Simulation summary

Q: What does MACE-MPA-0 (machine-learned potential) give for Sc8AsPS4 (space group Amm2) (remark: doubtful: the cell and its end members may not have kept one structure)?
A: The energy relative to the composition-weighted average of Sc<sub>4</sub>AsS<sub>2</sub> and Sc<sub>4</sub>PS<sub>2</sub> in their Cmcm forms is -0.329 meV atom⁻¹.